DFT results

Formula & Case & Method & Remark & Result \\
\hline
Si dangling bond (backed by two Si and one O) with added F near the interface of SiO2 on Si0.75Ge0.25(001) strained to Si & 0.8 Å from interface 2 on the Si₀.₇₅Ge₀.₂₅ side & HISS & one site in one model; the site was built around H, so may be tight; a lower structure may be missing; not checked against measurements & Eb(F) at constant q = 0 (vs. free F atom, Eb > 0 means bound) 5.74 eV; E_bind(F) (relative to the isolated atom, εF at the VBM of Si₀.₇₅Ge₀.₂₅, positive if exothermic) 5.31 eV; Eb vs. free F atom (EF = Ev + Eg/2 in Si₀.₇₅Ge₀.₂₅, > 0 if bound) 5.74 eV; energy released on binding a free F atom with the Fermi level at the bottom of the Si₀.₇₅Ge₀.₂₅ conduction band 5.74 eV \\
near-interface V_As plus F for Al₂O₃ on Ga-terminated GaAs(001) & 1.7 Å deep in GaAs, from interface 1 at its cation-terminated top (001) face bordering Al₂O₃ & r2SCAN & one site in one model; the defect moves or rebonds away from this site; includes a wider rearrangement of the stack; its depth differs with its charge; not checked against measurements & Eb(F) at constant q = 0 (vs. free F atom, Eb > 0 means bound) 5.46 eV; Eb(F) at constant q = -2 (vs. free F atom, Eb > 0 means bound) 5.43 eV; energy released on binding a free F atom with the Fermi level at the bottom of the GaAs conduction band 5.11 eV \\